DFT results

r²SCAN+rVV10 predicts that AuCd8Zn7Sn16Sb32 [P-4] has a bulk modulus B of 48 GPa.

r2SCAN predicts that Ho3TlN [Pm-3m] has an E_f of -1.13 eV per atom.

r2SCAN predicts that Mn3Co4Ga [Im-3m] has a bulk modulus B of 201 GPa.

r²SCAN+rVV10 predicts that an YAsS(100) slab [Pnma] has an ionization potential of 5.36 eV.